First-principles data

r²SCAN on r²SCAN+rVV10 geometries predicts that a Si atom (in Cl2Si; bonded to 2 Cl, and to 2 O of the surface) of the adsorbed product of the step O-H* + O-SiCl3* → (O)2SiCl2* + HCl (earlier: SiCl4 binds at O-H and loses Cl as HCl) on OH-terminated amorphous SiO2 (4.1 OH nm⁻²) (coverage 0.69 per nm²) (remark: one small patch, and a learned potential made the glass; the surface is metastable, as it has a lower form; the product may have lower forms) has a ground-state partial charge on Si from Bader analysis of 3.08 e, a Bader charge on core-ionised Si, counting the hole's positive charge of 2.94 e and an extra electrons in the adsorbate's Bader volumes with the core hole relative to the ground state (overestimate of charge transfer) of 0.40. r²SCAN on r²SCAN+rVV10 geometries predicts that a Si atom (bonded to N and 3 C) of intact adsorbed SiMe3(NEt2) on clean Ru(0001) (coverage 0.99 per nm²) has a ground-state partial charge on Si from Bader analysis of 2.83 e.